DFT results

crystal & system & method & remark & result \\
\hline
second transition state in the aqueous cleavage of the Si-O bond of Si(NH2)2(OH)-OSiH3 (a cluster model of silicon oxynitride) by water (helped by H3PO4) & 3 further explicit waters, etchant at 1 mol/L, associative path; at this point: H transfer & B3LYP-D4/C-PCM & - & Si(central)–O(leaving) bond length 1.656 Å; magnitude of the imaginary wavenumber 312 1/cm \\
an adlayer of SiH on Si-terminated TiSi(210) (axes b < c < a) & 0.97 nm² cell & rev-vdW-DF2 & not checked against measurements; at best metastable in rev-vdW-DF2 & E_f per adsorbate at 16.4 nm⁻² (average, referenced to SiH4(g) and H2(g)) -0.04 eV \\
a-InGaZnO4 & O atom (neighbours Zn at 1.98 Å (which has 4 O), In at 2.09 Å (5 O), In at 2.16 Å (5 O), In at 2.16 Å (5 O)), quenched structure 1, no defects, broadening of 1 eV, energy axis shifted so the ZnO peak matches experiment & LAK with a full core hole on r²SCAN geometries & such values missed their lab check; a learned potential made the glass & 5th peak energy in O K-XANES (of 5 peaks) 547.4 eV \\
H-covered GaN(0001), strained by +1.5% in its plane & reaction H* + H* → H2(g) (recombinative desorption) at two neighbouring top atoms (Ga-H and Ga-H), H on 3 of every 4 surface atoms, 1.08 nm² slab cell & r²SCAN+rVV10 & this method missed its lab check on barriers & ΔE‡ 2.51 eV; backward barrier from the adsorbed products 0.35 eV \\
amorphous Si3N4 surface with 4.3 NH2 nm⁻² and 4.3 NH nm⁻² & full inhibitor layer of hexafluoroacetylacetone (enol) (bound by Hhfac + NH2* → C5HO2F6* + NH3), 1.16 nm² periodic slab, molecular surface concentration 1.7 nm⁻² & r²SCAN+rVV10 & one patch of a glass that a learned potential made; the slab has a lower form & largest gap diameter with the least tightly bound molecule missing 6.9 Å; covered area fraction (van der Waals spheres) 0.69; largest gap diameter 2.4 Å; ⟨z_top⟩ of the adsorbed molecules relative to the surface 3.5 Å \\
a-InGaZnO (In:Ga:Zn = 2:1:1) & O atom (bonded to 2 In and 1 Ga at 1.80 to 2.19 Å), pristine, quenched model 1 & LAK on r²SCAN geometries & such values missed their lab check; a learned potential made the glass & ¹⁷O C_Q 5.07 MHz \\
a free-standing (111) film of 5 cation layers cut from monoclinic (P21/c) ZrO2 & with 6 H2O taken up on each face per 49 Å² cell & r²SCAN+rVV10 & not checked against measurements; some molecules are loosely bound and turn easily; sensitive to the arrangement of H & size of the vacuum-level shift from one face to the other 0.01 eV; ionisation potential shift relative to the clean slab (measured from the bulk valence band maximum, averaged over the two faces) -1.02 eV \\
gaseous GaMeCl2⁻ & doublet, anion of: dichloro(methyl)gallium & ωB97X-D3(BJ) & - & Hirshfeld partial charge on gallium 0.11 e; total Hirshfeld charge of the methyl group -0.28 e; Hirshfeld partial charge on each chlorine atom -0.41 e; integrated spin density on the Ga atom (Hirshfeld partitioning) 0.70; Hirshfeld spin population on the methyl ligand 0.14; spin population (Hirshfeld) of each chlorine atom 0.08 \\